Compound; Case; Method; Remark; Result
m-ZrO2; Nb incorporated on the Zr sublattice adjacent to Cl incorporated on the O sublattice (NbZr–ClO), charge 0, spin 1, on the O site with 3 Zr at a mean 2.09 Å, about C1 symmetry, nucleus: Cl with 1 Nb at 2.36 Å, 2 Zr at 2.44 to 2.62 Å and 3 O at 2.65 to 2.71 Å, part of the defect, 2.36 Å from the atom with the most spin; HSE; -; "³⁵Cl quadrupole coupling constant 10.6 MHz; η_Q 0.89; spin density integrated over the atom's Voronoi cell 0.053 electrons; atomic s spin population ρ_s (PAW sphere) -0.001 electrons; l = 1 component of the spin population in the atom's PAW sphere -0.006 electrons; d-orbital spin population in the atom's PAW sphere 0.016 electrons"
amorphous InGaZnO4 with 6.9 OH per nm²; band of the N-H stretch of hydrogen-bonded NH bonded to C and Si (one mode per cell) at the reacting site before the step O-H* + O-SiH2(NHtBu)* → (O)2SiH2* + tBuNH2 (earlier: SiH2(NHtBu)2 binds at O-H and loses NHtBu as tBuNH2), 1.2 nm² cell; rev-vdW-DF2; "not checked against measurements; one small patch, and a learned potential made the glass"; infrared intensity I_⊥ (per cell, field perpendicular to the surface plane) 60 km/mol
gaseous YCl3(NMe3); name: trichloro(trimethylamine)yttrium; binary-encounter-Bethe (BEB) theory on Hartree-Fock orbitals with an ωB97M-V threshold; not checked against measurements; "ionization rate constant K_iz for Maxwellian electrons at T_e = 2 eV 3.6e-16 m³/s; ionization rate constant K_iz for Maxwellian electrons at T_e = 3 eV 3.6e-15 m³/s; ionization rate constant K_iz for Maxwellian electrons at T_e = 5 eV 2.7e-14 m³/s; ionization rate constant K_iz for Maxwellian electrons at T_e = 10 eV 1.5e-13 m³/s"
otherwise H-covered Ge(110); "reaction PH2* + H* → PH* + H2(g) (elimination from an adsorbed fragment; the group's H leaves with the other site's H) at two bonded surface atoms (Ge-PH2 and Ge-H), 1.36 nm² cell"; r2SCAN+rVV10; -; ZPE correction to E_a -0.11 eV